* R8 Si: GGA-PBE cell parameter a 9.461 Å, lattice parameter c 5.664 Å
* InSb: GGA-PBE cell parameter a 6.636 Å, D_calc 5.378 g/cm^3, average nearest-neighbor distance 2.873 Å, shortest interatomic contact 2.873 Å; vs measured: a = 6.479 Å (zincblende), density = 5.74 g/cm³ (zincblende, solid at the melting point)
* TaSn2S3Se3, I incorporated on the S sublattice (site 1 of 3) in a sheet, 1 of 9 replaced: GGA-PBE cell parameter a 3.714 Å, b-axis length 20.30 Å, thickness between the outermost atoms 3.515 Å, avg. dopant–NN distance (3 neighbors) 3.146 Å, relative variation of the area per atom 2.803 %
* Mn2HfTiO6 in R3, No. 146: LDA cell parameter a 5.126 Å, lattice parameter c 13.96 Å